DFT results

a-InGaZnO (In:Ga:Zn = 3:1:1), O atom (bonded to 3 In; 2.76 Å from the defect) at interstitial H (charge -1; as H on metal; nearest metals Zn at 1.6 Å, In at 1.9 Å, In at 2.3 Å, Zn at 3.0 Å and Zn at 3.5 Å); HSE06 on r2SCAN geometries (remark: such values missed their lab check; a learned potential made the glass; usually not the lowest form at this charge); C_Q(¹⁷O): 5.84 MHz
amorphous In-Zn-O with In:Zn = 1:5, O atom (bonded to 4 Zn; 3.50 Å from the defect) at an O vacancy (charge +2; the missing O was bonded to 4 Zn; nearest metals Zn at 1.9 Å, Zn at 1.9 Å, Zn at 2.1 Å, Zn at 2.3 Å and Zn at 3.4 Å); LAK on r2SCAN geometries (remark: such values missed their lab check; a learned potential made the glass; includes a lasting rearrangement of the glass); C_Q(¹⁷O): -2.19 MHz
Ga2O3 (amorphous), O atom (bonded to 3 Ga; 2.74 Å from the defect) at an O vacancy (charge +2; the missing O was bonded to 3 Ga; nearest metals Ga at 1.8 Å, Ga at 2.5 Å, Ga at 2.5 Å, Ga at 2.5 Å and Ga at 3.1 Å); r2SCAN (remark: such values missed their lab check; a learned potential made the glass; includes a lasting rearrangement of the glass); C_Q(¹⁷O): 5.98 MHz; electric field gradient asymmetry parameter: 0.42
amorphous In-Zn-O with In:Zn = 1:2, O atom (bonded to 5 Zn; 2.59 Å from the defect) at interstitial H (charge -1; as H on metal; nearest metals Zn at 1.6 Å, In at 1.8 Å, Zn at 2.4 Å, Zn at 2.9 Å and Zn at 3.1 Å); LAK on r2SCAN geometries (remark: such values missed their lab check; a learned potential made the glass; usually not the lowest form at this charge); C_Q(¹⁷O): 3.13 MHz
a-InGaZnO (In:Ga:Zn = 1:4:1), O atom (bonded to 3 Ga; 3.09 Å from the defect) at an O vacancy (charge 0; the missing O was bonded to 1 In, 1 Ga and 1 Zn; nearest metals Ga at 1.5 Å, In at 1.6 Å, Zn at 2.2 Å, Ga at 3.3 Å and Ga at 3.6 Å); HSE06 on r2SCAN geometries (remark: such values missed their lab check; a learned potential made the glass); C_Q(¹⁷O): 5.66 MHz
amorphous phase of InGaZnO4 (3 K/ps quench), O atom (bonded to 3 In and 1 Ga at 1.96 to 2.26 Å), undefected host, quenched structure no. 6; r2SCAN (remark: such values missed their lab check; a learned potential made the glass); C_Q(¹⁷O): 3.54 MHz; electric field gradient asymmetry parameter: 0.37
amorphous Ga-Zn-O with Ga:Zn = 5:1, O atom (bonded to 2 Ga and 2 Zn; 2.78 Å from the defect) at an O vacancy with one H 2.9 Å away (charge -1; as H on metal; the missing O was bonded to 3 Ga; the metals nearest to the vacant site are Ga at 1.6 Å, Ga at 1.6 Å, Ga at 2.1 Å, Ga at 3.4 Å and Ga at 3.4 Å); LAK on r2SCAN geometries (remark: such values missed their lab check; a learned potential made the glass; metals trap two of the electrons); C_Q(¹⁷O): -1.67 MHz
amorphous Ga-Zn-O with Ga:Zn = 1:1, O atom (bonded to 2 Ga and 2 Zn; 3.82 Å from the defect) at an O vacancy holding one H (charge +1; as H on metal; the missing O was bonded to 2 Ga and 1 Zn; nearest metals Ga at 1.8 Å, Ga at 1.9 Å, Zn at 2.6 Å, Zn at 2.9 Å and Ga at 3.3 Å); r2SCAN (remark: such values missed their lab check; a learned potential made the glass; the sign means little, as η is near 1); C_Q(¹⁷O): 2.04 MHz; electric field gradient asymmetry parameter: 0.91